DFT results

compound  symmetry  system  method  remark  result
MgCd2SSe2  Imm2  -2.4% biaxial strain in the (001) plane  DFT-LDA  doubtful  lowest optical phonon at the zone centre (negative if imaginary) 39.85 cm⁻¹
CaSbO3  Pm-3m  on the lattice of SrSbO3  DFT (PBEsol)  -  density of states within about 0.2 eV of the Fermi level 0.141 states/eV per atom
Ag2Cl  P-3m1, trigonal  -  DFT-LDA  -  density 7.954 g/cm³; mean distance to the nearest neighbour 2.687 Å; lattice constant a 3.193 Å; lattice constant c 5.939 Å; mean distance from the Cl site to its 6 nearest neighbours 2.687 Å
WSiC2  P3m1  -  LAK  -  density of states within about 0.2 eV of the Fermi level 0.358 states/eV per atom
ZrSi3C2Ge2  P3m1  at 15 GPa  DFT (PBE)  -  calculated band gap 0.00 eV
RbCdGeAs2  P-1, triclinic  -3.6% axial strain along [100] at fixed cross-section  DFT (PBE)  -  calculated band gap 0.73 eV
Sr2ZrRuO6  P4/mmm, tetragonal  -  r2SCAN meta-GGA  -  net moment 0.22 μB/atom
Sb4Se5S  -  two-dimensional (2D) nanosheet, uniaxially strained in-plane by +0.8%, normal to a shortest lattice vector  DFT (PBEsol)  -  energy relative to the unstrained cell 0.116 meV/atom; uniaxial stress, positive in tension 0.212 N/m
ScGaO3  C2/m, monoclinic  -3% axial strain along [100] at fixed cross-section  DFT (PBEsol)  -  mean electron mass 0.44 m_e
PtBi2  P-3m1  started as C2/m  DFT-LDA  -  energy of formation -0.21 eV/atom
gadolinium orthotantalate  P2/c, monoclinic  -  DFT (PBE)  without LO-TO splitting  top optical phonon 777 cm-1
Fe2Co2Pt  R3m, rhombohedral  -  DFT (PBEsol)  -  volume 12.0 Å³/atom
ScAlN2  P4/mmm, tetragonal  -1% strain applied along the [100] axis  DFT (PBEsol)  -  calculated smallest direct gap 0.535 eV
MgCd2S2Se  P3m1, trigonal  -  SevenNet-l3i5 (machine-learned potential)  -  volume 26.4 Å³/atom
CoMnFeS4  Imma, orthorhombic  -  DFT (PBE)  not the ground state  density 4.613 g/cm³; mean distance to the nearest neighbour 2.210 Å; lattice constant a 6.719 Å; lattice constant b 6.763 Å; lattice constant c 9.442 Å; mean distance from the Fe site to its 4 nearest neighbours 2.170 Å
YSc2InN4  P2/m, monoclinic  -  DFT (PBEsol)  -  hole mass (harmonic mean over directions) 0.396 m_e; shear modulus (Hill average) 125.2 GPa; Young's modulus (Hill average) 308.0 GPa; Poisson's ratio (Hill average) 0.230; longitudinal speed of sound in a polycrystal 7.785 km/s